Simulation summary

PBEsol run on clean Si(001)-(2×1) surface, band of the bend of SiH bonded to C and two Si (mixed with the skeletal bend at C bonded to four Si; C-Si stretch of SiH bonded to C and two Cl; the higher in wavenumber of 2 such; one mode per cell) at the reacting site after the step SiH2Cl2(g) → SiHCl2* + H* (at the two atoms of one dimer (bare Si and bare C)), cell covering 2.4 square nanometres (remark: not checked against measurements; the product may have lower forms; rough, from few k-points) finished: infrared intensity per cell, sum of the two in-plane polarizations = 0.1 km/mol
rev-vdW-DF2 run on α-cristobalite SiO2(101) with 4.9 single silanols per nm², band of the antisymmetric Si-H stretch of SiH3 bonded to O (one mode per cell) at the reacting site after the step Hf-O-H* + SiH3(NiPr2) → Hf-O-SiH3* + HNiPr2 (earlier: HfCl4 binds at O-H and loses Cl as HCl, then H2O replaces the grafted group's Cl with OH, releasing HCl (three times)), 1.6 nm² cell (remark: not checked against measurements; the product may have lower forms) finished: IR intensity per cell with the field normal to the surface = 43 km/mol
r2SCAN+rVV10 run on β-Si3N4(0001) surface terminated with 6.0 NH2 and 6.0 NH per nm², band of the N-H stretch of hydrogen-bonded NH bonded to two Si (one mode per cell) at the reacting site after the step N-H* + SiMe3Cl → N-SiMe3* + HCl, cell covering 1.5 square nanometres (remark: not checked against measurements; the product may have lower forms) finished: IR intensity per cell with the field normal to the surface = 58 km/mol
PBEsol run on hydroxylated α-Al2O3(0001), with 15.3 bridging OH per nm², band of the O-H stretch of OH bonded to two Al (the higher in wavenumber of 2 such; 2 modes per cell) at the reacting site before the step O-H* + SiH2Cl2 → O-SiH2Cl* + HCl, 1.4 nm² cell (remark: not checked against measurements) finished: IR intensity per cell with the field normal to the surface = 23 km/mol
r2SCAN+rVV10 run on hydroxylated monoclinic HfO2(-111) with terminal and bridging OH densities of 2.3 and 2.3 nm⁻² respectively, band of the Mo-C stretch of C bonded to Mo and O (one mode per cell) at the reacting site after the step Mo(CO)6 → Mo(CO)5* + CO, cell covering 1.3 square nanometres (remark: not checked against measurements; the product may have lower forms) finished: IR intensity per cell with the field normal to the surface = 8.1 km/mol